Simulation summary

a-MoAlB (atomic ratio Mo:Al:B = 46:20:34); DFT-r2SCAN (remark: a learned potential made the glass; this method failed its lab check); total thermal conductivity (600 K) 7.97 W/(m K)
melt-quenched amorphous WTaSiB (atomic ratio W:Ta:Si:B = 50:5:8:37); DFT-r2SCAN (remark: a learned potential made the glass; this method failed its lab check); total thermal conductivity (600 K) 8.78 W/(m K)
melt-quenched amorphous Ni5TaB4; DFT-r2SCAN (remark: a learned potential made the glass; this method failed its lab check); total thermal conductivity (100 K) 1.82 W/(m K); total thermal conductivity (150 K) 2.61 W/(m K); total thermal conductivity (200 K) 3.35 W/(m K); total thermal conductivity (250 K) 4.06 W/(m K); total thermal conductivity (400 K) 6.10 W/(m K); total thermal conductivity (500 K) 7.44 W/(m K)
amorphous Zr62Ni38; DFT-r2SCAN (remark: a learned potential made the glass; this method failed its lab check); total thermal conductivity (600 K) 9.43 W/(m K)
a-NiNbMo (atomic ratio Ni:Nb:Mo = 60:31:9); DFT-r2SCAN (remark: a learned potential made the glass; this method failed its lab check); total thermal conductivity (100 K) 2.29 W/(m K); total thermal conductivity (150 K) 3.27 W/(m K); total thermal conductivity (200 K) 4.19 W/(m K); total thermal conductivity (250 K) 5.09 W/(m K); total thermal conductivity (400 K) 7.77 W/(m K); total thermal conductivity (500 K) 9.56 W/(m K)
a-ZrNi (atomic ratio Zr:Ni = 54:46); DFT-r2SCAN (remark: a learned potential made the glass; this method failed its lab check); total thermal conductivity (100 K) 1.93 W/(m K); total thermal conductivity (150 K) 2.71 W/(m K); total thermal conductivity (200 K) 3.46 W/(m K); total thermal conductivity (250 K) 4.21 W/(m K); total thermal conductivity (400 K) 6.50 W/(m K); total thermal conductivity (500 K) 8.06 W/(m K)
a-NiTaB (atomic ratio Ni:Ta:B = 50:15:35); DFT-r2SCAN (remark: a learned potential made the glass; this method failed its lab check); total thermal conductivity (100 K) 1.79 W/(m K); total thermal conductivity (150 K) 2.57 W/(m K); total thermal conductivity (200 K) 3.29 W/(m K); total thermal conductivity (250 K) 4.00 W/(m K); total thermal conductivity (400 K) 6.06 W/(m K); total thermal conductivity (500 K) 7.42 W/(m K)
a-Ni7Pd3; DFT-r2SCAN (remark: a learned potential made the glass; some cells are partly ordered; this method failed its lab check); total thermal conductivity (600 K) 24.0 W/(m K)
a-Ni4W3B2P; DFT-r2SCAN (remark: a learned potential made the glass; this method failed its lab check); total thermal conductivity (100 K) 1.75 W/(m K); total thermal conductivity (150 K) 2.47 W/(m K); total thermal conductivity (200 K) 3.15 W/(m K); total thermal conductivity (250 K) 3.82 W/(m K); total thermal conductivity (400 K) 5.84 W/(m K); total thermal conductivity (500 K) 7.20 W/(m K)
a-WYPdAl (atomic ratio W:Y:Pd:Al = 51:20:17:12); DFT-r2SCAN (remark: a learned potential made the glass; the alloy has partly unmixed; this method failed its lab check); total thermal conductivity (600 K) 8.03 W/(m K)
a-CaTiLa (atomic ratio Ca:Ti:La = 68:20:12); DFT-r2SCAN (remark: a learned potential made the glass; the alloy has partly unmixed; some cells are partly ordered; this method failed its lab check); total thermal conductivity (600 K) 10.5 W/(m K)
a-NiW (atomic ratio Ni:W = 57:43); DFT-r2SCAN (remark: a learned potential made the glass; some cells are partly ordered; this method failed its lab check); total thermal conductivity (600 K) 11.6 W/(m K)